DFT results

Compound & Space group & System & Theory & Average lattice thermal conductivity at room temperature for a grain size of 20 nm (BTE, machine-learning potential) [W m⁻¹ K⁻¹] \\
\hline
ordered Mg$_{0.75}$Zn$_{0.25}$Te & P$\bar{4}$3m & temperature: 300, grain: 20 & Boltzmann equation in PET-MAD, on a structure that the potential relaxed and DFT didn't & 2.34 \\
ZnNiMnO4 & P4322 & temperature: 300, grain: 20 & Boltzmann equation in PET-OMat, on a structure that the potential relaxed and DFT didn't & 3.94 \\
zinc fluoride & P4$_2$/mnm & temperature: 300, grain: 20 & Boltzmann equation in PET-MAD, on a structure that the potential relaxed and DFT didn't & 4.50 \\
calcium nitride & Ia$\bar{3}$ & temperature: 300, grain: 20 & Boltzmann equation in PET-MAD, on a structure that the potential relaxed and DFT didn't & 2.52 \\
InP & F-43m & temperature: 300, grain: 20 & Boltzmann equation in PET-MAD, on a structure that the potential relaxed and DFT didn't & 5.32 \\
CuAl3As2Se2 & P-4m2 & temperature: 300, grain: 20 & Boltzmann equation in PET-MAD, on a structure that the potential relaxed and DFT didn't & 2.78 \\
TiGa$_4$O$_8$ & C2/m & temperature: 300, grain: 20 & Boltzmann equation in PET-MAD, on a structure that the potential relaxed and DFT didn't & 4.04 \\
CuTmTe$_2$ & P3m1 & temperature: 300, grain: 20 & Boltzmann equation in PET-OMat, on a structure that the potential relaxed and DFT didn't & 0.86 \\
AgZn2InS4 & I-4 & temperature: 300, grain: 20 & Boltzmann equation in PET-MAD, on a structure that the potential relaxed and DFT didn't & 1.10 \\
indium arsenide & P4$_2$/mnm & temperature: 300, grain: 20 & Boltzmann equation in PET-MAD, on a structure that the potential relaxed and DFT didn't & 2.36 \\
ZnIn2GeP4 & I-42m & temperature: 300, grain: 20 & Boltzmann equation in PET-MAD, on a structure that the potential relaxed and DFT didn't & 3.55 \\
Al$_2$Mg$_2$S$_5$ & P$\bar{3}$m1 & temperature: 300, grain: 20 & Boltzmann equation in PET-MAD, on a structure that the potential relaxed and DFT didn't & 4.281 \\